Crystal  Symmetry  System  measured  Method  Remark  Result
ZnPd₆La₂  P3̄m1  -  -  DFT (PBEsol)  -  enthalpy of formation -0.74 eV/atom
Ag₆Pd₇  R3̄m  -  -  hybrid DFT (HSE06)  -  calculated electronic band gap 0.00 eV
chalcopyrite cadmium silicon arsenide  -  -  formation enthalpy = -74.5 kJ/mol, or -0.193 eV/atom  SevenNet-l3i5 (machine-learned potential)  -  enthalpy of formation -0.14 eV/atom
Ag₇MgBa₂  P4̄m2  Au replacing Mg, 1 out of 4  -  DFT (r2SCAN)  -  energy of substitution -0.40 eV
InZnHf₂ (110)  P4/mmm  8.5 Å thick  -  DFT (PBEsol)  -  density of states within about 0.2 eV of the Fermi energy 0.934 states/eV per atom
Zn₂Ag₂SrBa (112̄0)  P3̄m1  6.9 Å thick  -  optB88-vdW  -  calculated electronic band gap 0.00 eV
antimony trisulfide  P2₁/m  -  Sb2S3 (amorphous): formation enthalpy = -147 kJ/mol (298 K)  SevenNet-l3i5+D3(BJ) (machine-learned potential)  -  enthalpy of formation -0.34 eV/atom
HfZrVN3  Imm2  -  -  DFT (r2SCAN)  -  density of states within about 0.2 eV of the Fermi energy 0.234 states/eV per atom; spin polarization around the Fermi energy 1.03 %; maximum local spin moment 1.984 μB
Ta₂BSe₂  R3̄m  2D sheet, 1-layer  -  HISS  doubtful  WF 5.47 eV
La₂CaTe₃  P3̄m1  -  -  PET-OMAD-S (machine-learned potential)  -  lowest optical-branch frequency at the BZ center (negative for an imaginary mode) 71.01 cm-1
Ni₂PdB  Cmcm  -  -  r2SCAN-L  doubtful: it includes the strain energy of another functional's geometry  enthalpy of formation -0.18 eV/atom
manganese ditelluride  Cmcm  Nb replacing Mn, 1 out of 8  -  DFT-LDA  doubtful: it includes the strain energy of another functional's geometry  energy of substitution -0.89 eV
AlGa₅As₂Sb₄  Cm  neutral Ga antisite on the As site (next to 4 Ga), 36 atoms per supercell, pure elements as reference  -  hybrid DFT (HSE06)  doubtful: it includes the strain energy of another functional's geometry  formation energy 2.07 eV
CuAg₅ (010)  Cm  7.1 Å thick  -  hybrid DFT (HSE06)  doubtful: it includes the strain energy of another functional's geometry  surface energy σ 0.94 J/m²
Ba3Zr2TaO9  P-3m1  -  -  vdW-DF3-opt2  -  density of states within about 0.4 eV of the Fermi energy 0.186 states/eV per atom
Sn₄AuCo  -  (101̄0) thin film, approximately 8 Å thick, {211} in cubic notation, with antimony replacing the outermost tin  -  DFT (PBEsol)  -  mean NN distance 2.608 angstrom; distance between the outermost atomic planes 6.601 angstrom; nearest-neighbour separation between a substitutional atom and the host film 2.576 angstrom
ordered CdAs₁.₂₅P₀.₇₅  P1  -  -  SevenNet-l3i5 (machine-learned potential)  -  enthalpy of formation -0.09 eV/atom
ω-titanium  -  substitutional Si (11-fold site), 1 out of 36  -  WC  -  density of states within about 0.4 eV of the Fermi energy 1.195 states/eV per atom
Y5Ir4Ni  P4/mmm  (110) surface, 9.4 Å film  -  BLYP  doubtful: it includes the strain energy of another functional's geometry  surface energy σ 1.03 J/m²
HgCdBeS₃  P3m1  -  -  hybrid DFT (HSE06)  -  a-axis lattice constant 3.914 angstrom; lattice parameter c 9.838 angstrom; volumetric mass density 5.321 g/cm3; mean NN distance 2.317 angstrom; shortest interatomic distance 2.044 angstrom
chalcopyrite CuBSe2  I-42d  Pt substituting for Cu, 1 in 10  -  r2SCAN0  doubtful  calculated largest gap near EF 1.679 eV
Mo₂TaN₃ (101̄0)  P3̄1m  12.9 Å thick  -  GAM  -  calculated electronic band gap 0.00 eV
BaSn2Te3  Pmc21  neutral Te interstitial, 24-atom cell, from the pure elements  -  LAK  doubtful: it includes the strain energy of another functional's geometry  formation energy 1.65 eV
SnRh₂Y  P4/mmm  neutral vacant Sn site, 32-atom supercell  -  SG4  -  density of states within about 0.4 eV of the Fermi energy 0.443 states/eV per atom
Sc₂YTe₄  C2/m  -  -  DFT (PBEsol)  -  density of states within about 0.2 eV of the Fermi energy 0.501 states/eV per atom; polycrystalline shear modulus in the Voigt-Reuss-Hill approximation 24.65 GPa; VRH Young's modulus 62.71 GPa; ν (Hill average) 0.272; aggregate compressional wave velocity VP 3.765 km s⁻¹; aggregate shear-wave velocity VS 2.107 km s⁻¹
Al₅NAs₄  Cm  neutral interstitial F atom, 30 atoms per supercell, pure elements as reference  -  vdW-DF3-opt1  doubtful: it includes the strain energy of another functional's geometry  formation energy -3.80 eV
chalcopyrite silver aluminum selenide  I4̄2d  Li replacing Al, 1 out of 8  -  PET-OMat-S (machine-learned potential)  -  energy of substitution 1.31 eV
orthorhombic perovskite barium titanate  -  Lu replacing Ba, 1 out of 8  BaTiO3 (P4mm): band gap = 3.3 eV (n-type)  hybrid DFT (HSE06)  -  calculated largest gap near EF 3.654 eV; calculated electronic gap between occupied and empty levels 0.000 eV
hexagonal triuranium octoxide (101̄0)  -  11.7 Å thick  -  LDA+U  -  net spin moment 0.18 μ_B/atom
W₂Nb₂S₅Te₃  Pm  -  -  HSE06+D3(BJ)  -  density of states within about 0.4 eV of the Fermi energy 0.319 states/eV per atom
CoAuF₆  -  2D sheet  -  vdW-DF-cx  doubtful  calculated largest gap near EF 0.702 eV
PtAg3  Pm-3m  (311) surface, 7.3 Å film  -  HSE03  -  WF 4.53 eV